Calculated properties

Si, Al<sub>Si</sub>-In<sub>Si</sub> associate, charge -1, spin 1/2, about C3v symmetry, nucleus: Si with 4 Si at 2.34 to 2.36 Å, 6.17 Å from the atom with the most spin, mean of 3 alike
functional: DD-PBE0 on HSE06 geometries
remark: the isotropic part lacks core polarization
Si-29 contact hyperfine constant: -14.5 MHz
²⁹Si anisotropic hyperfine parameter b (with A∥ = a + 2b): -3.14 MHz

alpha-quartz SiO<sub>2</sub>, As<sub>Si</sub>-C<sub>O</sub> associate, charge 0, spin 1/2, about C1 symmetry, nucleus: Si with 4 O at 1.60 to 1.64 Å, 2.81 Å from the atom with the most spin
functional: DD-PBE0 on HSE06 geometries
remark: the isotropic part lacks core polarization
Si-29 contact hyperfine constant: -43.0 MHz
²⁹Si anisotropic hyperfine parameter b (with A∥ = a + 2b): -3.43 MHz

β-Si3N4 (P63/m), C on Si's site, charge -1, spin 1/2, about C1 symmetry, nucleus: Si with 4 N at 1.72 to 1.77 Å, 3.0 Å from the atom with the most spin
functional: DD-PBE0 on HSE06 geometries
remark: this charge is never the stable one; the isotropic part lacks core polarization
Si-29 contact hyperfine constant: -75.4 MHz
²⁹Si anisotropic hyperfine parameter b (with A∥ = a + 2b): -4.14 MHz

3C-SiC (F-43m), interstitial C, 3C polytype, charge +1, spin 1/2, about D2 symmetry, nucleus: Si with 4 C at 1.87 to 1.90 Å, 3.08 Å from the atom with the most spin, mean of 4 alike
functional: PBEsol on HSE06 geometries
remark: the isotropic part lacks core polarization
Si-29 contact hyperfine constant: -4.85 MHz
²⁹Si anisotropic hyperfine parameter b (with A∥ = a + 2b): -0.38 MHz